Computed values

DFT-r2SCAN predicts that an excess Ta atom in non-crystalline Ta39Al14N47 (relaxed from the largest voids, mean over sites) (remark: a learned potential made the glass) has a Bader charge of Ta (at rest) of 1.55 e, a Bader volume of Ta (at rest) of 13.7 Å³, a magnetic moment of Ta (at rest) of 0 μB and a distance from Ta to its nearest atom (at rest) of 2.06 Å. DFT-r2SCAN gives an interstitial Ta atom in organosilicate glass (SiCOH) with 25% CH2 bridges (charge +1, mean over cells' lowest sites) (remark: the glass is a bond-switching model) a Bader charge of Ta of 2.20 e and a net spin moment of 0.0 μB. r²SCAN on r²SCAN+rVV10 geometries predicts that a surface Ta atom (bonded to 10 Ta, and to Si of the adsorbate; level with the adsorbate-free surface's top heavy atom) beside reacted SiMe3Cl (split into C3H9Si (on Ta) and Cl (on Ta)) on bare Ta(110) surface (coverage 0.81 per nm²) (remark: other products may be lower) has a Bader charge of Ta (ground state) of 0.09 e and a Bader charge of Ta (with the core hole, counting its charge) of -0.66 e. DFT-r2SCAN gives migration of the Ta interstitial in WN (tungsten mononitride) (Pm-3m, no. 221) a Bader charge of Ta (at the transition state) of 1.86 e, a magnetic moment of Ta (at the transition state) of 0 μB, a relaxation volume (at the transition state) of 20.6 Å³ and a shortest Ta-N distance (at the transition state) of 2.05 Å.